With r2SCAN+rVV10, we obtain for neutral $\mathrm{V_{Cl}}$ in MgMnBi$_{2}$S$_{4}$Cl$_{2}$ in C2/m, monoclinic (periodic cell with 30 atoms) (remark: not the ground state) a total magnetization of the cell of 14.08 μ_B and a highest spin moment of any atom of 4.425 μ_B.
With N12, we obtain for a (110)-oriented surface of inverse Heusler Mn$_{2}$CoGa (d$_{slab}$ = 8.0 Å) (remark: doubtful) a magnetic moment per atom of 1.1 μ_B/atom.
Calculations on a (001)-oriented surface of cobalt phosphosulfide (CoPS) in P2$_{1}$/c, monoclinic (d$_{slab}$ = 13.3 Å) with HSE06 yield a calculated minimum direct energy gap of 1.241 eV.
With r2SCAN, we obtain for In$_{2}$Cu$_{2}$Hf$_{2}$Se$_{5}$S in Pm, monoclinic a harmonic mean of the directional hole effective masses of 0.340 m₀ and an energy of mixing ΔE$_{mix}$ (reference states: InCuHfSe$_{3}$ and InCuHfS$_{3}$, both in space group P21/m) of 2.810 meV per atom.
With r2SCAN+rVV10, we obtain for neutral $\mathrm{He_{i}}$ in MnAu$_{2}$ in Pnma, orthorhombic (Au-rich limit, 24-atom supercell) (remark: doubtful: it includes the strain energy of another functional's geometry) an E$_{f}$ of 2.9 eV.
With HSE06, we obtain for a (10$\bar{1}$1)-oriented surface of CaMg$_{6}$Zn$_{6}$ in P6/mmm, hexagonal (d$_{slab}$ = 12.6 Å) a calculated E$_{g}$ of 0.0 eV.
With r2SCAN+D4, we obtain for a (110)-oriented surface of SrCaZnAs$_{2}$ in Cmc2$_{1}$, orthorhombic (d$_{slab}$ = 8.2 Å) an E$_{vac}$ − E$_{CBM}$ of 1.8 eV.
With r2SCAN, we obtain for Ga$_{4}$Al$_{2}$AsSb$_{5}$ in P1, triclinic a cell parameter a of 6.061 Å, a b lattice parameter of 7.426 Å and a unit cell dimension c of 8.595 Å.
With r2SCAN+SOC, we obtain for AgCrTe2 in R-3m a magnetic moment per atom of 0.8 μ_B/atom.
With HSE06, we obtain for NiF3 in R-3 a highest spin moment of any atom of 1.555 μ_B.
Calculations on Hg substituting for Al (site 1 of 2) in CuAl3 in I4/mmm (1 in 24) with optB86b-vdW (remark: doubtful: it includes the strain energy of another functional's geometry) yield an energy of substitution of 0.5 eV.
With HSE06, we obtain for manganese dioxide (MnO$_{2}$) in Fd$\bar{3}$m, cubic (remark: not the ground state) a cell parameter a of 8.029 Å, a calculated density of 4.462 g cm⁻³, a nearest-neighbor distance averaged over all atoms of 1.894 Å and a shortest interatomic contact of 1.894 Å. When it is measured, a = 8.03 Å (λ, powder, X-ray diffraction). When MnO2 (pyrolusite, P42/mnm) is measured, the density is 5.08 g/cm³.
With SevenNet-0 (machine-learned potential), we obtain for CaPtO$_{3}$ in P6$_{3}$22, hexagonal a formation enthalpy of -1.5 eV per atom.
Calculations on a two-dimensional crystal of MgMn$_{2}$O$_{8}$ in P$\bar{3}$m1, trigonal (1 layer thick) with mTASK yield an E$_{vac}$ − E$_{CBM}$ of 6.4 eV.
Calculations on Rh$_{7}$In$_{3}$ in C2/m, monoclinic with r2SCAN+D3(BJ)+SOC (remark: doubtful: it includes the strain energy of another functional's geometry) yield a formation enthalpy of -0.2 eV per atom.
With PBEsol, we obtain for a (010)-oriented surface of FeCo$_{6}$Ga$_{5}$ in Cmmm, orthorhombic (d$_{slab}$ = 12.1 Å) a nearest-neighbor distance averaged over all atoms of 2.404 Å, a distance between the top and bottom atomic planes of the slab of 10.45 Å and a shortest interatomic contact of 2.341 Å.